Formula  Case  Theory  Remark  Change in E$_{ads}$ with respect to the pristine surface (positive = less strongly bound) [eV]
CH$_3$ on (CH$_3$)$_3$CN-precovered Mo(110) (2.9 (CH$_3$)$_3$CN/nm²)  surface cell area 1.75 nm²  r2SCAN+rVV10//rev-vdW-DF2  the same calculation in rev-vdW-DF2 missed its lab check on clean surfaces; the clean surface's cell may differ in width  0.17
Ru(dmbd)(CO)3 adsorbed on Ru(0001) precovered with 7.5 CO per nm²  1.59 nm² cell, dmbd: 2,3-dimethylbutadiene  r2SCAN+rVV10//rev-vdW-DF2  the same calculation in rev-vdW-DF2 missed its lab check on clean surfaces; a ligand is bound by another atom than usual; an adsorbed state may be short-lived  0.45
CH$_3$OH adsorbed on the Ir(211) surface with 1.6 preadsorbed Cp ligands per nm²  surface cell area 1.82 nm²  RPBE//rev-vdW-DF2  the same calculation in rev-vdW-DF2 missed its lab check on clean surfaces; the clean surface's cell may differ in width  0.20